Calculated properties

BaO$_9$Sr$_2$Ti$_3$ (P4/mmm, tetragonal)
functional: MACE-MPA-0 (machine-learned potential)
average volume per atom: 12.5 A^3/atom